First-principles data

The Mn–Cd complex (MnGa–CdGa) in GaN (gallium nitride) (charge 0, spin 3/2, about Cs symmetry, nucleus: Ga with 4 N at 1.93 to 2.00 Å, 3.17 Å from the atom with the most spin) was studied in r2SCAN on HSE06 geometries, where its ⁶⁹Ga quadrupole coupling constant equals 16.4 MHz and its Voronoi spin population of the atom equals 0.006 electrons.